First-principles data

formula & symmetry & case & theory & remark & result \\
\hline
TaNbO5 & Pmn21 & +0.8% biaxial strain in the (001) plane & PET-MAD-S 1.6 (machine-learned potential) & - & ΔE vs. the undeformed cell 1.355 meV per atom; mean in-plane normal stress in the tension-positive convention 1.894 GPa \\
Ti2NbN3 & Immm & -0.75% uniaxial strain along [100] & PET-OMat-S (machine-learned potential) & - & ΔE vs. the undeformed cell 0.584 meV per atom; axial stress under uniaxial loading (tensile positive) -2.485 GPa \\
Ti3N2O3 & Cmc21 & under biaxial strain of +2.4% in the (001) plane & PET-OMat-S (machine-learned potential) & - & ΔE vs. the undeformed cell 14.67 meV per atom; mean in-plane normal stress in the tension-positive convention 8.021 GPa \\
Sn3C2Ge & I-4m2 & +2% uniaxial strain along [110], other dimensions held & PBE+D3(BJ) & - & ΔE vs. the undeformed cell 3.208 meV per atom; axial stress under uniaxial loading (tensile positive) 2.729 GPa \\
TiWO4 & Cmmm & under biaxial strain of +2.4% in the (001) plane & GGA-PBE & doubtful & ΔE vs. the undeformed cell 15.78 meV per atom \\
ordered In0.5Ga0.25Al0.25P & Cm & -3% biaxial strain in (001), no Poisson relaxation & r²SCAN & - & ΔE vs. the undeformed cell 25.08 meV per atom; mean in-plane normal stress in the tension-positive convention -6.222 GPa \\
ordered Hf0.5Zr0.5Mo2 & F-43m & -1% axial strain in the [001] direction & CHGNet 0.3.0 (machine-learned potential) & - & ΔE vs. the undeformed cell 0.191 meV per atom; axial stress under uniaxial loading (tensile positive) -0.289 GPa \\
Li2TaNbO6 & R-3 & +2% uniaxial strain along [1-100], other dimensions held & SevenNet-0 (machine-learned potential) & - & ΔE vs. the undeformed cell 3.056 meV per atom; axial stress under uniaxial loading (tensile positive) 4.424 GPa \\
Se & P3121 & under biaxial strain of -2.25% in the (0001) plane & r²SCAN+D3(BJ) & doubtful: it relaxed to a cell whose proportions differ from the given one's by over 8% & ΔE vs. the undeformed cell 2.238 meV per atom; mean in-plane normal stress in the tension-positive convention -0.510 GPa \\
InGa5N6 & P3m1 & under biaxial strain of +3% in the (0001) plane & GFN1-xTB (tight binding) & - & ΔE vs. the undeformed cell 13.92 meV per atom; mean in-plane normal stress in the tension-positive convention 5.207 GPa \\
beta′-MoO3 & - & under biaxial strain of +1% in the (001) plane & GGA-PBEsol & - & ΔE vs. the undeformed cell 0.659 meV per atom; mean in-plane normal stress in the tension-positive convention 0.784 GPa \\
Fe2RhCo & Cmcm & +3% biaxial strain in (001), no Poisson relaxation & PET-OMat-S (machine-learned potential) & - & ΔE vs. the undeformed cell 28.58 meV per atom; mean in-plane normal stress in the tension-positive convention 11.80 GPa \\
ZrMoC2 & P4/mmm & +1.5% biaxial strain in (001), no Poisson relaxation & r²SCAN & doubtful & ΔE vs. the undeformed cell 10.72 meV per atom \\
CuSn4 & Ccce & -1% biaxial strain in the (001) plane & DFT-LDA & - & ΔE vs. the undeformed cell 2.190 meV per atom; mean in-plane normal stress in the tension-positive convention -1.274 GPa \\
TiGeO4 & Cmmm & under biaxial strain of -0.8% in the (001) plane & rigid-ion Morse (force field) & - & ΔE vs. the undeformed cell 1.882 meV per atom; mean in-plane normal stress in the tension-positive convention -3.844 GPa \\
Pb4SeTe3 & R-3m & +1.5% uniaxial strain along [11-20] & GGA-PBE & - & ΔE vs. the undeformed cell 1.086 meV per atom; axial stress under uniaxial loading (tensile positive) 0.694 GPa \\
quartz (SiO2) & P3221 & +1.2% axial strain in the [0001] direction & non-SCC DFTB (tight binding) & - & ΔE vs. the undeformed cell 0.391 meV per atom; axial stress under uniaxial loading (tensile positive) 0.829 GPa \\
ordered Si0.5Ge0.5 & P3m1 & +2.4% axial strain in the [11-20] direction & GGA-PBEsol & - & ΔE vs. the undeformed cell 5.376 meV per atom; axial stress under uniaxial loading (tensile positive) 3.313 GPa \\
WMo3S6Se2 & Pmm2 & +2.4% shear strain between [100] and [001] & PET-MAD-S 1.6+D3(BJ) (machine-learned potential) & - & ΔE vs. the undeformed cell 2.674 meV per atom; shear stress component 1.968 GPa \\
NaPdPSe4 & I4/mcm & under biaxial strain of -1% in the (100) plane & PET-OMAD-S (machine-learned potential) & - & ΔE vs. the undeformed cell 1.046 meV per atom; mean in-plane normal stress in the tension-positive convention -0.674 GPa \\
Pb3ZrTi2O9 & Pmm2 & +2% biaxial strain in the (001) plane & GGA-PBEsol & - & ΔE vs. the undeformed cell 5.915 meV per atom; mean in-plane normal stress in the tension-positive convention 3.721 GPa \\
ordered CsSn0.5Ge0.5I3 & P4/m & -1% axial strain in the [001] direction & GGA-PBE & doubtful & ΔE vs. the undeformed cell 0.453 meV per atom \\
Ba2FeTaO6 & P4/mmm & -3% axial strain in the [110] direction & CHGNet 0.3.0 (machine-learned potential) & not the ground state & ΔE vs. the undeformed cell 7.214 meV per atom; axial stress under uniaxial loading (tensile positive) -5.672 GPa \\
In9Ga3Se6TeS5 & P31m & -3% biaxial strain in the (0001) plane & PET-OMAD-S+D3(BJ) (machine-learned potential) & - & ΔE vs. the undeformed cell 14.18 meV per atom; mean in-plane normal stress in the tension-positive convention -3.101 GPa \\
Fe2Pt3Ni3 & P4mm & -1% biaxial strain in the (001) plane & PET-OMat-S (machine-learned potential) & - & ΔE vs. the undeformed cell 2.078 meV per atom; mean in-plane normal stress in the tension-positive convention -2.526 GPa \\
Ti2NF2Cl & Pmmm & -1% axial strain in the [010] direction & PET-OMAD-S (machine-learned potential) & - & ΔE vs. the undeformed cell 1.442 meV per atom; axial stress under uniaxial loading (tensile positive) -3.451 GPa \\
Hf2ZrTi2N5 & R-3m & +1.5% uniaxial strain along [0001], other dimensions held & MACE-MPA-0 (machine-learned potential) & - & ΔE vs. the undeformed cell 3.120 meV per atom; axial stress under uniaxial loading (tensile positive) 6.013 GPa \\
Si6Ge3CSn2 & Cm & under biaxial strain of -1.5% in the (001) plane & PET-MAD-S 1.6 (machine-learned potential) & - & ΔE vs. the undeformed cell 4.840 meV per atom; mean in-plane normal stress in the tension-positive convention -2.451 GPa \\
Hf3Zr3TiN7 & I4mm & under biaxial strain of -1.2% in the (100) plane & PET-MAD-S 1.6 (machine-learned potential) & - & ΔE vs. the undeformed cell 4.517 meV per atom; mean in-plane normal stress in the tension-positive convention -5.274 GPa \\
ordered Sc0.8Al0.2N & Immm & +2.4% biaxial strain in (010), no Poisson relaxation & PET-MAD-S 1.6 (machine-learned potential) & - & ΔE vs. the undeformed cell 18.78 meV per atom; mean in-plane normal stress in the tension-positive convention 10.85 GPa \\
Bi3SbPO4Cl & Cm & under biaxial strain of +1.2% in the (001) plane & GGA-PBE & - & ΔE vs. the undeformed cell 1.327 meV per atom; mean in-plane normal stress in the tension-positive convention 1.117 GPa \\
Pd3Ru2PtSi3 & Amm2 & under biaxial strain of -1% in the (001) plane & MACE-MPA-0 (machine-learned potential) & - & ΔE vs. the undeformed cell 1.994 meV per atom; mean in-plane normal stress in the tension-positive convention -2.286 GPa \\